Calculated properties

GGA-PBE run on MoPt [Pmma], Au substituting for Pt, 25% Au (remark: doubtful: the average over energy may be far from the value at the Fermi level itself, and can even change the other way) finished: D(E) averaged from about 0.4 eV below to about 0.4 eV above E_F = 0.711 states/eV per atom